Computed values

Ta diffusion along the fcc Rh Σ3[1-10](112) STGB by RPBE (remark: the same calculation in r2SCAN missed its lab check) -> ΔE for moving the solute from its most stable bulk Rh site to the segregation site (negative = downhill) -0.09 eV
P migration along the Ti-terminated Rh(111)/TiN(111) coincidence interface, matched at 16:13 surface cells, rotated by 13.9°, TiN strained by -0.4% and -0.4% by RPBE (remark: the same calculation in r2SCAN missed its lab check; an idealized interface; may depend on the cell's width) -> ΔE for moving the solute from its most stable bulk Rh site to the segregation site (negative = downhill) -0.62 eV